Simulation summary

## α-cristobalite SiO2(101) surface with 4.9 single silanol groups per nm², O atom (in C4H12NO3Si; bonded to H and O; donating an H bond to O) of the adsorbed product of the step O-SiH2(NEt2)* + O3 → O-SiH(NEt2)(OOOH)* (earlier: SiH2(NEt2)2 binds at O-H and loses NEt2 as HNEt2), coverage 0.61 per nm²
HSE06 ΔSCF on r²SCAN+rVV10 geometries results
remark: its lab check passed, but had no case like this; the product may have lower forms; less sure, as electrons probably drifted into a level that the hole pulls down
BE(O 1s) relative to E_vac of the surface prior to adsorption (single-line experimental calibration): 539.95 eV
XPS chemical shift of O 1s from the substrate component: 1.99 eV